Calculated properties

formula	space group	case	functional	result
YSc4N5	Immm	-	DFT (PBE)	a 3.248 angstrom; lattice parameter b 4.616 angstrom; unit cell dimension c 16.27 angstrom; mass density 4.612 g cm⁻³; nearest-neighbor distance averaged over all atoms 2.260 angstrom; smallest interatomic separation 2.242 angstrom
trigermanium tetranitride (Ge3N4)	I-43d	-	DFT (PBEsol)	a 6.808 angstrom
ZnHgSSe	R3m	-	DFT (PBEsol)	a 4.072 angstrom; unit cell dimension c 19.95 angstrom; mass density 6.556 g cm⁻³; nearest-neighbor distance averaged over all atoms 2.405 angstrom; smallest interatomic separation 2.307 angstrom
ordered Si0.5Ge2.5N4	Pm	-	DFT-LDA	a 7.946 angstrom; lattice parameter b 3.043 angstrom; unit cell dimension c 7.960 angstrom
alpha-aluminium trifluoride	-	Co_Al defect, substitution level 1/8	DFT (PBEsol)	a 4.944 angstrom; unit cell dimension c 12.61 angstrom; mean distance between the dopant and its 6 nearest neighbours 1.897 angstrom; change in cell volume per atom 0.650 %
PbSb2O6-type calcium metaantimonate	-	N_O defect, with 4.17% nitrogen	DFT (r2SCAN)	a 5.269 angstrom; unit cell dimension c 5.036 angstrom; mean distance between the dopant and its 2 nearest neighbours 2.067 angstrom; change in cell volume per atom 0.561 %
In2Ga2SSe3	P3m1	-	PBE+D3(BJ)	a 3.856 angstrom; unit cell dimension c 16.27 angstrom
GaAlO3	R-3	-	DFT (PBEsol)	a 4.888 angstrom; unit cell dimension c 13.26 angstrom; mass density 5.253 g cm⁻³; nearest-neighbor distance averaged over all atoms 1.885 angstrom; average distance from Al to its 6 nearest neighbors 1.919 angstrom